First-principles data

Formula	Symmetry	Case	Method	Remark	Result
4H-SiC	-	Fe_C center, 4H stacking, cubic-like k site of C, charge +1, 1 unpaired electron, Fe relaxed away from the site like an interstitial beside a vacancy, free-carrier–phonon scattering omitted, defect density 1×10²⁰ cm⁻³, averaged over crystal directions	HSE06 (partly with r²SCAN force constants) + T-matrix and Boltzmann transport	the same calculation in r2SCAN missed its lab check on dopants that give free carriers; the defect's scattering is probably a little low; leaves out scattering by the defect's spin or reorientation; may not be converged in the phonon mesh; from a small supercell, whose images affect the defect strongly	κ_lat at 300 K with the defect modeled as a pure force-constant perturbation 196 W/(m·K)
diamond (C)	-	Ar_i center, with 1 × 10²⁰ cm⁻³ of charge-neutral defects	r²SCAN + T-matrix and Boltzmann transport	this method missed its lab check	lattice thermal conductivity at 300 K with defect scattering from force-constant changes only (defect mass neglected) 892 W/(m·K)
ZnInGaO4	R3m	Mn_Zn center, ordered approximant, 1e20 defects/cc, each with charge +3 and 2 unpaired e⁻, excl. free-carrier scattering, directional avg.	r²SCAN + T-matrix and Boltzmann transport	this method missed its lab check on dopants that give free carriers; the defect's scattering is probably a little low; leaves out scattering by the defect's spin or reorientation; the real, disordered material conducts heat much less well	κ_lat at 300 K with the defect modeled as a pure force-constant perturbation 16.0 W/(m·K)
rutile SnO2	P4_2/mnm	C_O center, 1×10²⁰ defects per cm³ in the -1 charge state, 1 unpaired spin each, without phonon-carrier scattering, isotropic average	PBEsol (partly with r²SCAN force constants) + T-matrix and Boltzmann transport	the same calculation in r2SCAN missed its lab check on dopants that give free carriers; the defect's scattering is probably a little low; leaves out scattering by the defect's spin or reorientation	lattice thermal conductivity κL at 300 K for a boundary mean free path of 20 nm 10.1 W/(m·K); lattice thermal conductivity κL at 300 K for a boundary mean free path of 100 nm 18.5 W/(m·K); lattice thermal conductivity κL at 300 K for a boundary mean free path of 1000 nm 28.2 W/(m·K)